Computed values

a relaxation time of 10 fs in r2SCAN predicts that HfIn2Cl6 (Fm-3m) (temperature: 600, doping: 21) has a doping-optimized n-type power factor at 600 K for a 10 fs scattering time of 45.4 μW/(cm K²) and a (S²σ)_max for hole doping (CRTA, τ = 10 fs, T = 600 K) of 29.7 μW/(cm K²).
r²SCAN gives RuZr5Sb3 (P63/mcm) a ρ_calc of 7.98 g/cc, a decomposition energy ΔEd (compound minus competing phases) of 82 meV per atom, a cohesive energy of the solid of 5.43 eV atom⁻¹ and a density of states at the Fermi level of 0.94 per eV per atom.
HSE gives MoTl2O4 (Fd-3m) a computed direct band gap of 2.63 eV.
r²SCAN gives cubic perovskite PaBaO3 a volume per atom of 18.1 Å³/atom.
Boltzmann equation in PET-MAD, on a structure that the potential relaxed and DFT didn't predicts that Pt2SeS (P-4m2) (temperature: 300) has an average κL at 300 K (MLIP, BTE) of 47.01 W m⁻¹ K⁻¹, a largest principal value of the lattice thermal conductivity tensor at 300 K (machine learning interatomic potential, phonon BTE) of 50.68 W m⁻¹ K⁻¹, a phonon thermal conductivity κph in the direction where it is lowest, from the Boltzmann equation with an ML potential at 300 K of 39.68 W m⁻¹ K⁻¹, a highest-to-lowest directional ratio of lattice thermal conductivity κl at 300 K obtained by solving the BTE with a machine learning potential (MLP) of 1.28, an average lattice thermal conductivity without isotope scattering at 300 K from the Boltzmann transport equation with a machine-learned interatomic potential of 48.04 W m⁻¹ K⁻¹ and a mean relative phonon linewidth at 300 K (BTE, machine-learning potential) of 0.3 %.
r2SCAN+rVV10 predicts that Cr2NiS4 (C2/m) has a computed energy band gap of 0.40 eV.
r2SCAN+D4 predicts that Ti2O7C2 (C2/m) has a ρ_calc of 1.97 g/cc and a decomposition energy ΔEd (compound minus competing phases) of 176 meV per atom.
r2SCAN+rVV10 predicts that Li6MgO (R-3m) has an E_f of -0.70 eV atom⁻¹.